DFT results

## α-cristobalite SiO2(101) with 4.9 single silanols per nm², reaction O-H* + VOCl3 → O-VCl3(OH)* (addition across a double bond), 1.63 nm² cell
rev-vdW-DF2//r2SCAN+rVV10 results
remark: not checked against measurements; a lower path may exist
activation energy from the adsorbed state: 0.95 eV
TS energy vs. separated reactants: 0.59 eV
reverse activation energy: 0.62 eV
overall barrier height, largest energy difference between any state and a later, higher one: 0.95 eV

## otherwise bare InP(110), reaction CH3* + H* → CH4(g) (recombinative desorption) at two top atoms that face each other across a trough (In-CH3 and P-H), surface supercell of 1.47 nm²
r2SCAN+rVV10 results
remark: this method missed its lab check on barriers
activation barrier: 1.04 eV
reverse barrier from the adsorbed products: 1.73 eV

## dimerized Ge(100)-(2×1) with one terminal Ge-H bond per dimer atom, etch step (*Ge)2(*GeH)Ge• + CF4(g) → (*Ge)2(*GeH)GeF + CF3(g) (the dangling bond taking F from CF4), in-plane cell area of 1.28 nm²
HSE06-D3(BJ)//r2SCAN+rVV10 with a ωB97M-V cluster correction results
remark: r2SCAN+rVV10 missed its lab check on barriers; semilocal DFT tends to lower or remove radicals' barriers
activation energy from the adsorbed state: 1.98 eV
ETS (relative to separated reactants): 1.82 eV
reverse barrier from the adsorbed products: 1.14 eV
ΔE_overall (maximum of later-state minus earlier-state energy, incl. desorption): 1.98 eV

## a-Si3N4 with 4.3 NH2/nm² and 4.3 NH/nm², etch step (*N)3Si(NH2) + HF(g) → (*N)3SiF + NH3(g) (HF replacing NH2, with a neighbouring group of the surface as the proton's relay), scission of the 1.73 Å bond at the Si with starting Si-N bonds of 1.73, 1.73, 1.79 and 1.79 Å, in-plane cell area 1.16 nm²
HSE06-D3(BJ)//r2SCAN+rVV10 results
remark: r2SCAN+rVV10 missed its lab check on barriers; a higher saddle may lie on the way; its edge-sharing tetrahedra may be unusually reactive; one patch of a glass that a learned potential made; one site of one small amorphous model; the surface is metastable, as it has a lower form
activation energy from the adsorbed state: 1.31 eV
ETS (relative to separated reactants): 0.37 eV
reverse barrier from the adsorbed products: 1.66 eV

## (2×1)-reconstructed Si0.5Ge0.5(100) surface with each dimer atom terminated by one hydrogen atom, etch step (*Ge)(*Si)GeF2 + HF(g) + H2O(g) → (*Si)GeF3 + *GeH + H2O(g) (HF breaking the Ge-Ge back bond, with H2O as the proton's relay; once the site has reacted with 1 HF), at the Ge (initially F 1.75/1.77 Å, Si 2.39 Å, Ge 2.42 Å) where the 2.42 Å bond breaks, 1.22 nm² cell area
HSE06-D3(BJ)//r2SCAN+rVV10 results
remark: r2SCAN+rVV10 missed its lab check on barriers; one random arrangement of the alloy
activation energy from the adsorbed state: 1.90 eV
ETS (relative to separated reactants): 1.03 eV
reverse barrier from the adsorbed products: 1.23 eV

## clean Ge(001)-2×1, reaction SiHCl3(g) → SiCl3* + H* (dissociative adsorption; SiCl3 goes to the Sn atom and H to the Ge atom) at neighbouring atoms of two dimers in one row (bare Ge and bare Sn), 2.56 nm² cell
rev-vdW-DF2//r2SCAN+rVV10 results
remark: r2SCAN+rVV10 missed its lab check on barriers
activation energy from the adsorbed state: 0.65 eV
TS energy vs. separated reactants: 0.27 eV
reverse activation energy: 1.10 eV
overall barrier height, largest energy difference between any state and a later, higher one: 0.65 eV

## Si(110), with one H on each top Si atom, etch step (*Si)SiF3 + HCl(g) → *SiH + SiClF3(g) (HCl breaking the last Si-Si back bond; once the site has reacted with 2 HF), 1.25 nm² cell
r2SCAN+rVV10 results
remark: this method missed its lab check on barriers; a lower path may exist
activation energy from the adsorbed state: 2.69 eV
ETS (relative to separated reactants): 2.51 eV

## diamond(110) otherwise covered with H, reaction SiH3* → SiH2* + H* (decomposition of an adsorbed fragment; the group's H moves to a surface C atom that is bonded to its site) at two bonded surface atoms (C-SiH3 and bare C), simulation cell of area 1.07 nm²
r2SCAN+rVV10 results
remark: this method missed its lab check on barriers; the reference surface relaxed to a lower form
activation energy: 1.01 eV
reverse activation energy: 1.10 eV

## α-AlF3, (11-20) surface, ligand transfer F* + B(CH3)3 → CH3* + BF(CH3)2, which hands CH3 to a top Al atom (originally bonded to 5 F), cell area 1.39 nm²
HSE06-D3(BJ)//r2SCAN+rVV10 results
remark: r2SCAN+rVV10 missed its lab check on barriers
activation energy from the adsorbed state: 0.39 eV
ETS relative to the separated reactants: -0.19 eV
reverse barrier from the adsorbed products: 0.23 eV

## GaN(10-10) with every surface Ga capped by one NH2 and every surface N by one H, reaction NH2* + MeOH → OMe* + NH3 (surface group's replacement), simulation cell of area 0.99 nm²
r2SCAN+rVV10 results
remark: not checked against measurements
activation energy from the adsorbed state: 0.97 eV
energy of the transition state with respect to the infinitely separated reactants: 0.29 eV
reverse barrier from the adsorbed products: 1.00 eV

## hydroxylated α-Al2O3(0001), with 15.3 bridging OH per nm², reaction O-AlMe(OiPr)* + OH → O-Al(OH)(OiPr)* + Me (ligand's substitution by a radical; following O-H* + AlMe2(OiPr) → O-AlMe(OiPr)* + CH4; the grafted Al is bonded to one O and one OH of the surface), 1.37 nm² cell
r2SCAN+rVV10 results
remark: not checked against measurements; no saddle was found
forward barrier from the beginning of the reaction path: 0.00 eV
ΔE‡_overall, largest rise from any state to a subsequent one, desorption step included: 0.28 eV